First-principles data

RPA@r2SCAN predicts that zinc-blende Sn$_{0.5}$Si$_{0.5}$ has a ΔH$_{mix}$ from the Fd$\bar{3}$m end members Si and Sn of 142.6 meV atom⁻¹.